Calculated properties

Crystal  Space group  Theory  Bulk modulus [GPa]
BeFe2Si  No. 139  DFT-r2SCAN  144
CaPd2Cu3  P6/mmm  DFT-r2SCAN  116
PbY4S2  No. 63  DFT-r2SCAN  77
InZn5La2  No. 38  DFT-PBEsol  70